BaHBrCl (Pm) (at 2 GPa) was studied in HSE06, where its theoretical minimum direct band gap equals 6.408 eV. Within vdW-DF2, Cu3HfS4 (P-43m) is found to have a theoretical Eg of 0.00 eV. CaFeMnP2 (I-4m2) was studied in MACE-MPA-0 (machine-learned potential) (remark: doubtful: it relaxed to a cell whose proportions differ from the given one's by over 8%; without LO-TO splitting), where its ω_max(Γ) equals 346 1/cm. Ag2CoNi3 (P2/m) (at the lattice parameters of CoNi3Cu2) was studied in r2SCAN, where its density of states N(E) averaged over approximately EF ± 0.2 eV equals 0.693 states/eV per atom, its electron spin polarization in an energy window around EF equals -59.83 % and its maximum spin magnetic moment on a single atom equals 1.973 Bohr magnetons. ordered Mo0.5W0.5V4 (P-1) was studied in AM05, where its density of states N(E) averaged over approximately EF ± 0.4 eV equals 1.361 states/eV per atom. AlMg3Sc4 (P4/mmm) was studied in r2SCAN, where its ρ(300 K) equals 40.3 μΩ-cm. Pb2Sc3 (R-3m) was studied in PET-OMAD-S (machine-learned potential), where its elastic constant C44 equals 38.59 GPa, its Hill-averaged Poisson ratio equals 0.249, its polycrystalline longitudinal sound velocity equals 3.670 km/s, its transverse sound velocity vt of the polycrystalline aggregate equals 2.122 km/s and its Debye temperature from elastic constants equals 237.3 K. RhSi2 (Fm-3m) was studied in HSE06, where its lowest zone-center optical phonon frequency (negative if imaginary) equals 281.6 1/cm. Nb2CuCS2 (P3m1) (-1.5% biaxial strain in the (11-20) plane) was studied in PET-OMat-S (machine-learned potential), where its total energy per atom referenced to zero strain equals 5.924 meV per atom and its average in-plane stress (tensile positive) equals -4.174 GPa. Within HSE06, NiZr3 (P4/mmm) is found to have an elastic constant C13 of 90.76 GPa, an elastic constant C33 of 151.3 GPa, an elastic constant C44 of 49.29 GPa, a Hill-averaged Poisson ratio of 0.328, a polycrystalline longitudinal sound velocity of 4.992 km/s and a transverse sound velocity vt of the polycrystalline aggregate of 2.528 km/s. ordered ZrS0.5SeTe0.5 (Pm) was studied in HSE12, where its theoretical minimum direct band gap equals 0.831 eV. Within TM, ordered Zr4Al0.5Ga0.5 (P4/m) is found to have a V/N of 21.1 Å^3/atom.